Calculated properties

r2SCAN+rVV10 predicts that the reaction Mo(CO)6 → Mo(CO)5* + CO on amorphous SiO2 with 4.1 Si-CH3 per nm² (1.45 nm² cell) (remark: may include the release of crowding strain; one patch of a glass that a learned potential made; the slab may have a lower form) has a newly formed Mo-O bond length in the product of 2.46 Å.

r2SCAN+rVV10 gives the reaction O-H* + MoF6 → O-MoF5* + HF on Cu2O(100) with 5.6 bridging OH per 100 Å² (model for the native oxide on copper) (1.43 nm² cell) (remark: a structure isn't fully relaxed) a newly formed Mo-O bond length in the product of 1.86 Å.

r2SCAN+rVV10 gives the reaction MoCl5 → MoCl4* + Cl* on amorphous WO3 with 4.1 OH per nm² (a model of tungsten's native oxide) (1.46 nm² cell) (remark: one patch of a glass that a learned potential made) a newly formed Mo-O bond length in the product of 1.74 Å and a newly formed Cl-W bond length in the product of 2.37 Å.